We ran r2SCAN + SOC + Boltzmann transport with a constant relaxation time on LiRh2Si2 in P4/mbm (cell and coordinates from the r²SCAN meta-GGA) (remark: the same calculation in r2SCAN missed its lab check on Hall coefficients for a constant mean free path; the mean Hall coefficient's sign depends on the scattering that is assumed) and found that its ordinary Hall coefficient R_0 at 295 K in a weak field parallel to a (negative for electron-like carriers) is 0.612 ×10⁻¹⁰ m³/C, its weak-field ordinary Hall constant at 295 K for a c-axis field (positive if hole-like) is -6.66 ×10⁻¹⁰ m³/C and its ordinary Hall effect (OHE) coefficient averaged over orientations at 295 K (weak field, negative for electrons) is -1.81 ×10⁻¹⁰ m³/C. We ran r²SCAN on an O atom (bonded to 1 In, 1 Ga and 2 Zn; 2.84 Å from the defect) at an O vacancy (charge +2; the missing O was bonded to 1 In and 2 Ga; nearest metals In at 2.2 Å, Ga at 2.2 Å, Ga at 2.3 Å, In at 3.4 Å and Zn at 3.4 Å) in amorphous mixed oxide of indium, gallium and zinc in the atomic proportions 2:3:1 (remark: such values missed their lab check; a learned potential made the glass) and found that its oxygen-17 quadrupolar coupling C_Q is -1.81 MHz and its quadrupole asymmetry parameter η is 0.68. We ran PBEsol on r2SCAN+rVV10 geometries on Ce in place of Hf at the 180° domain wall on (010) in polar orthorhombic (Pca21) HfO2 (with the tetragonal pattern reversed and the polar layers in register, which is locally Pbca, charge 0, defect at (0, 0, 0) of the non-polar parent's cell, one defect per 53 Å² of wall, wall moving with oxygen crossing the cation plane) (remark: not checked against measurements) and found that its E_b (wall step through the defect, easier direction) is 0.860 eV, its activation energy for the domain wall to step through the defect (harder direction) is 0.909 eV, its overall DW propagation barrier across the defect site (easier direction) is 0.895 eV, its overall barrier to wall passage through the defect, higher-barrier direction is 0.909 eV and its clean-wall barrier for an equal wall area is 0.806 eV. When a Sn-on-In substitution (Sn_{In}) in wurtzite indium(III) nitride in P63mc (defects of charge +1 at 1×10²⁰ cm⁻³, no scattering by free electrons or holes, mean over crystal directions) is calculated with r2SCAN + T-matrix and Boltzmann transport (remark: this method missed its lab check on dopants that give free carriers; the defect's scattering is probably a little low), the κ_L at 200 K is 155 W/mK, the κ_L at 400 K is 70.2 W/mK and the κ_L at 600 K is 44.0 W/mK.